| compound | space group | system | theory | remark | result |
|---|---|---|---|---|---|
| hydroxylated hexagonal La2O3(0001) surface at a coverage of 10.0 OH nm⁻² | - | surface O atom (bonded to 2 La, and to C of the adsorbate; accepting an H bond from O; level with the adsorbate-free surface's top heavy atom) beside intact adsorbed hexafluoroacetylacetone (enol), surface concentration Γ = 0.83 nm⁻² | r²SCAN ΔSCF on r²SCAN+rVV10 geometries | its lab check passed, but had no case like this; one of several forms of this termination; the surface is metastable, as it has a lower form; the substrate's O line converged slowly; a bond of the surface opens; a little less sure, as it converged slowly | O 1s core-level shift with respect to the substrate line 2.46 eV; O 1s XPS shift due to final-state effects, measured from the substrate's own peak 1.06 eV |
| amorphous In-Ga-Zn-O (In:Ga:Zn = 2:1:2) | - | O atom (neighbours Ga at 1.84 Å (which has 4 O), Zn at 1.92 Å (4 O), Zn at 2.04 Å (4 O), Zn at 2.39 Å (4 O); 2.91 Å from the defect) at an O vacancy holding one H (charge -1; as H on metal; the missing O was bonded to 1 In, 1 Ga and 1 Zn; nearest metals Ga at 1.5 Å, Zn at 1.9 Å, In at 2.0 Å, Zn at 3.4 Å and Zn at 3.7 Å) | HSE06 ΔSCF on r²SCAN geometries | not checked against measurements; a learned potential made the glass; it may ionize in a larger cell; metals trap two of the electrons, and in HSE06 such forms are almost never as stable as charge +1; without the cell's charged background, about 0.2 eV higher per unit of positive charge | E_B(O 1s) − ⟨E_B(O 1s, defect-free film)⟩ 0.49 eV |
| amorphous ternary oxide containing gallium and zinc in a mole ratio of 5 to 1 | - | O atom (neighbours Ga at 1.83 Å (which has 4 O), Ga at 1.89 Å (5 O), Ga at 1.93 Å (3 O); 3.0 Å from the defect) at an O vacancy (charge 0; the missing O was bonded to 3 Ga; nearest metals Ga at 1.5 Å, Ga at 1.6 Å, Ga at 2.3 Å, Ga at 3.4 Å and Ga at 3.4 Å) | HSE06 ΔSCF on r²SCAN geometries | not checked against measurements; a learned potential made the glass | E_B(O 1s) − ⟨E_B(O 1s, defect-free film)⟩ -0.15 eV |
| monoclinic HfO2(-111) fluorinated to 18.3 F atoms/nm² | - | O atom (bonded to C, and to Hf of the surface) of intact adsorbed EtCOOH, surface concentration Γ = 0.76 nm⁻² | PBEsol ΔSCF on r²SCAN+rVV10 geometries | not checked against measurements; the surface is metastable, as it has a lower form; a bond of the surface opens | E_B(O 1s) minus E_B of O bonded to C in gaseous EtCOOH 1.04 eV |
| amorphous ternary oxide containing indium and gallium in a mole ratio of 3 to 1 | - | O atom (neighbours In at 2.12 Å (which has 5 O), In at 2.22 Å (6 O), In at 2.26 Å (6 O), In at 2.26 Å (6 O); 2.33 Å from the defect) at an O vacancy (charge +2; the missing O was bonded to 2 In and 1 Ga; nearest metals Ga at 2.3 Å, In at 2.5 Å, In at 2.5 Å, Ga at 2.6 Å and In at 2.9 Å) | r²SCAN ΔSCF | not checked against measurements; a learned potential made the glass; without the cell's charged background, about 0.2 eV higher per unit of positive charge | E_B(O 1s) − ⟨E_B(O 1s, defect-free film)⟩ 0.58 eV |
| alpha-quartz SiO2 | P3_221 | nearest-neighbor C_O–Li_i pair, charge -1, atom: O with 1 Si at 1.55 Å and 1 Li at 1.76 Å, 1.8 Å from the defect | r²SCAN ΔSCF | such values missed their lab check | O 1s core-electron binding energy shift (ΔCEBE) relative to the pristine lattice -3.94 eV; O 1s initial-state CLS vs. defect-free bulk -3.59 eV; screening contribution to the O 1s binding-energy shift with respect to the pristine crystal -0.35 eV |
| monoclinic Ga2O3 | - | nearest-neighbor Al_Ga–Sn_Ga pair, charge +1, on the Ga site with 6 O at 1.94 to 2.07 Å, atom: O with 2 Ga at 1.90 to 2.07 Å, 1 Al at 2.05 Å and 1 Sn at 2.11 Å, 2.1 Å from the defect | PBEsol ΔSCF on r²SCAN geometries | such values missed their lab check | O 1s binding energy shift with respect to the corresponding site in the pristine bulk 0.69 eV; O 1s XPS chemical shift vs. the mean of all oxygen sites in the defect-free crystal 0.81 eV |
| TiN(001)/m-HfO2(010)/TiN(001) stack with 3.7 extra O atoms per nm² | - | O atom (bonded to 2 Hf at 1.97 to 2.12 Å and 1 La at 2.25 Å; bonded to the added La; 4.4 Å into the monoclinic HfO2(010) from the electrode's outer plane) at La on Hf's site (2.8 Å into the monoclinic HfO2(010) from the electrode's outer plane) in a stack | LAK ΔSCF on r²SCAN geometries | atoms' shifts narrowly missed their lab check; one small model of the interface | O 1s chemical shift relative to the same atom in the absence of the defect -0.51 eV |
| amorphous ternary oxide containing indium and gallium in a mole ratio of 2 to 1 | - | O atom (neighbours Ga at 1.88 Å (which has 5 O), In at 2.03 Å (4 O), In at 2.28 Å (6 O), In at 2.31 Å (6 O); 3.87 Å from the defect) at an O vacancy (charge +2; the missing O was bonded to 2 In and 1 Ga; nearest metals Ga at 2.0 Å, In at 2.0 Å, In at 2.5 Å, In at 3.4 Å and In at 3.4 Å) | LAK ΔSCF on r²SCAN geometries | not checked against measurements; a learned potential made the glass; without the cell's charged background, about 0.2 eV higher per unit of positive charge | E_B(O 1s) − ⟨E_B(O 1s, defect-free film)⟩ 0.55 eV |
| amorphous In-Ga-Zn-O (In:Ga:Zn = 3:2:1) | - | O atom (of a hydroxyl; neighbours Ga at 1.96 Å (which has 5 O), In at 2.21 Å (5 O), In at 2.46 Å (6 O); H at 0.974 Å; 0.97 Å from the defect) at an O vacancy holding two H (charge +2; as one H on metal and a hydroxyl; the missing O was bonded to 2 In and 2 Ga; nearest metals Ga at 1.7 Å, In at 2.3 Å, In at 2.4 Å, Ga at 2.6 Å and In at 3.5 Å) | r²SCAN ΔSCF | a learned potential made the glass; without the cell's charged background, about 0.2 eV higher per unit of positive charge | E_B(O 1s) − ⟨E_B(O 1s, defect-free film)⟩ 1.52 eV |
| amorphous ternary oxide containing indium and zinc in a mole ratio of 2 to 1 | - | O atom (neighbours Zn at 1.93 Å (which has 4 O), Zn at 2.07 Å (3 O), In at 2.16 Å (6 O), In at 2.41 Å (6 O); 3.54 Å from the defect) at an O vacancy (charge 0; the missing O was bonded to 1 In and 2 Zn; nearest metals Zn at 1.7 Å, In at 1.8 Å, Zn at 2.4 Å, In at 3.5 Å and In at 3.5 Å) | LAK ΔSCF on r²SCAN geometries | not checked against measurements; a learned potential made the glass; includes a lasting rearrangement of the glass | E_B(O 1s) − ⟨E_B(O 1s, defect-free film)⟩ -0.05 eV |
| Ti3AlC(001)/amorphous HfO2/Ti3AlC(001) | - | O atom (bonded to 4 Hf at 2.02 to 2.56 Å; 3.6 Å from the defect's centre; 3.3 Å into the amorphous HfO2 from the electrode's outer plane) at an O vacancy (3.8 Å into the amorphous HfO2 from the electrode's outer plane) in a stack | r²SCAN ΔSCF | atoms' shifts narrowly missed their lab check; one small model of the interface; the stack's own moments are left out; the shift's zero is unsure by a few tenths of an eV | O 1s BE shift (reference: mean peak position in defect-free amorphous HfO2, 3–5.5 Å from the metal) -0.14 eV |
| all-amorphous Al2O3-on-In3GaZn2O8 stack | - | O atom (bonded to 3 Al at 1.73 to 2.06 Å; 4.7 Å from the defect's centre; 4.2 Å into the amorphous Al2O3 from the other interface) at an O vacancy (charge 0; 3.3 Å into the amorphous Al2O3 from the interface) in a stack | r²SCAN ΔSCF on HSE06 geometries | atoms' shifts narrowly missed their lab check; one small model of the interface | O 1s chemical shift relative to the same atom in the absence of the defect -0.05 eV |
| amorphous SiO2 with a monoclinic HfO2(001) overlayer | - | O atom (bonded to 2 Si at 1.60 to 1.61 Å with an angle of 138°; 5.3 Å from the defect's centre; 4.5 Å into the amorphous SiO2 from the interface) at an O vacancy (charge 0; 2.0 Å into the amorphous SiO2 from the interface) in a stack | r²SCAN ΔSCF on HSE06 geometries | atoms' shifts narrowly missed their lab check; one small model of the interface; includes this model's interface dipole | O 1s BE shift vs. the mean BE inside defect-free m-HfO2 1.43 eV |
| all-amorphous Al2O3-on-InGaZn4O7 stack | - | O atom (bonded to 2 Ga at 1.89 to 1.99 Å, 1 Al at 1.93 Å and 1 Zn at 2.16 Å; 3.0 Å from the defect's centre; 0.9 Å into the amorphous InGaZn4O7 from the interface) at an O vacancy with added F (charge +1; 0.3 Å into the amorphous Al2O3 from the interface) in a stack | r²SCAN ΔSCF on HSE06 geometries | atoms' shifts narrowly missed their lab check; one small model of the interface | O 1s chemical shift relative to the same atom in the absence of the defect 0.75 eV |
| In2O3 in the amorphous state | - | O atom (of a hydroxyl; neighbours In at 2.22 Å (which has 5 O), In at 2.30 Å (6 O), In at 2.38 Å (6 O); H at 0.980 Å; 0.98 Å from the defect) at interstitial H (charge +1; as a hydroxyl; nearest metals In at 2.4 Å, In at 2.6 Å, In at 2.7 Å, In at 2.9 Å and In at 3.0 Å) | HSE06 ΔSCF on r²SCAN geometries | a learned potential made the glass; without the cell's charged background, about 0.2 eV higher per unit of positive charge | E_B(O 1s) − ⟨E_B(O 1s, defect-free film)⟩ 1.58 eV |
| cubic Sc2O3 | Ia-3 | nearest-neighbor F_O–Zr_Sc pair, charge -2, on the Sc site with 6 O at 2.08 to 2.16 Å, atom: O with 3 Sc at 2.05 to 2.21 Å and 1 Zr at 2.06 Å, 2.1 Å from the defect | HSE06 ΔSCF on r²SCAN geometries | such values missed their lab check | O 1s core-electron binding energy shift (ΔCEBE) relative to the pristine lattice -0.36 eV |
| amorphous ternary oxide containing indium and gallium in a mole ratio of 1 to 5 | - | O atom (neighbours Ga at 1.81 Å (which has 4 O), Ga at 1.84 Å (4 O), Ga at 2.06 Å (6 O)), pristine structure from quench run 3 | HSE06 ΔSCF on r²SCAN geometries | not checked against measurements; a learned potential made the glass | E_B(O 1s) − ⟨E_B(O 1s, defect-free film)⟩ 0.19 eV |
| amorphous In-Ga oxide (In:Ga = 1:2) | - | O atom (neighbours Ga at 1.82 Å (which has 4 O), In at 2.21 Å (7 O), In at 2.22 Å (5 O); 2.97 Å from the defect) at an O vacancy (charge 0; the missing O was bonded to 1 In and 2 Ga; nearest metals In at 1.7 Å, Ga at 1.8 Å, Ga at 2.8 Å, Ga at 3.1 Å and In at 3.3 Å) | r²SCAN ΔSCF | not checked against measurements; a learned potential made the glass; includes a lasting rearrangement of the glass | E_B(O 1s) − ⟨E_B(O 1s, defect-free film)⟩ -0.83 eV |
| bare a-Al2O3 surface | - | O atom (in C5H7O2; bonded to C, and to Al of the surface; one of 2 alike) of reacted acetylacetone (enol) (split into C5H7O2 (on Al) and H (on O)), surface concentration Γ = 0.90 nm⁻² | r²SCAN ΔSCF on r²SCAN+rVV10 geometries | not checked against measurements; one small patch, and a learned potential made the glass; other products may be lower | O 1s XPS chemical shift from O bound to C in gas-phase acetylacetone (Hacac) 1.06 eV; initial-state part of the O 1s shift (relative to O bonded to C in gaseous Hacac) 1.74 eV; final-state relaxation contribution to the O 1s core-level shift, referenced to O bonded to C in the free Hacac molecule -0.68 eV |
| monoclinic ZrO2 | P21/c | Hf on Zr's site next to Ti on Zr's site, charge 0, atom: O with 2 Zr at 2.13 Å, 1 Hf at 2.20 Å and 1 Ti at 2.34 Å, 2.2 Å from the defect | HSE06 ΔSCF on r²SCAN geometries | such values missed their lab check | O 1s binding energy shift with respect to the corresponding site in the pristine bulk -0.23 eV; O 1s XPS chemical shift vs. the mean of all oxygen sites in the defect-free crystal 0.02 eV |
| hydroxyl-covered wurtzite-type ZnO(0001) bearing 5.6 bridge-bonded OH groups per square nanometer | - | O atom (in C3H7O; bonded to C, and to Zn of the surface; accepting 2 H bonds from O) of reacted iPrOH (split into C3H7O (on Zn) and H (on O)), surface concentration Γ = 0.92 nm⁻² | r²SCAN ΔSCF on r²SCAN+rVV10 geometries | not checked against measurements; the slab has an unscreened polarization field; other products may be lower | O 1s CLS relative to the O bonded to H and C in gas-phase isopropanol (iPrOH) -4.60 eV; initial-state part of the O 1s shift (relative to O bonded to H and C in gaseous iPrOH) -2.10 eV; final-state (screening) part of the O 1s shift (relative to O bonded to H and C in gaseous iPrOH) -2.50 eV |
| amorphous In-Ga-Zn-O (In:Ga:Zn = 3:1:1) | - | O atom (neighbours Ga at 1.82 Å (which has 4 O), In at 2.08 Å (6 O), In at 2.13 Å (5 O)), pristine structure from quench run 6 | LAK ΔSCF on r²SCAN geometries | not checked against measurements; a learned potential made the glass | E_B(O 1s) − ⟨E_B(O 1s, defect-free film)⟩ -0.04 eV |
| amorphous SiO2 on amorphous InGaZnO4 (model 2) | - | O atom (bonded to 1 C at 1.24 Å and 1 Zn at 1.97 Å with an angle of 144°; bonded to the added C; 4.6 Å into the amorphous InGaZnO4 from the interface) at C on O's site with added F (charge +5; 4.4 Å into the amorphous InGaZnO4 from the interface) in a stack | HSE06 ΔSCF | atoms' shifts narrowly missed their lab check; one small model of the interface; includes a wider rearrangement of the stack; an unsure alignment; atoms move off their sites | O 1s chemical shift relative to the same atom in the absence of the defect 2.27 eV |